{"formula": "amorphous In-Zn mixed oxide with a molar In-to-Zn ratio of 2:1", "case": "Zn atom (bonded to 4 O; 1.88 Å from the defect) at an O vacancy (charge +2; the missing O was bonded to 1 In and 3 Zn; nearest metals Zn at 1.9 Å, Zn at 2.3 Å, Zn at 2.4 Å, In at 2.5 Å and In at 3.3 Å)", "xc": "HSE06 on r2SCAN geometries", "remark": "such values missed their lab check; a learned potential made the glass", "⁶⁷Zn quadrupole coupling C_Q (eQV_zz/h) [MHz]": 22.9}
{"formula": "amorphous oxide with a metal composition of In:Ga:Zn = 3:1:2", "case": "O atom (bonded to 2 In, 1 Ga and 1 Zn; 2.67 Å from the defect) at interstitial H (charge -1; as H on metal; nearest metals In at 1.8 Å, Zn at 2.0 Å, Ga at 2.7 Å, In at 2.8 Å and Zn at 2.9 Å)", "xc": "r²SCAN", "remark": "such values missed their lab check; a learned potential made the glass; usually not the lowest form at this charge; includes a lasting rearrangement of the glass", "¹⁷O C_Q [MHz]": -3.23, "quadrupole asymmetry parameter η": 0.87}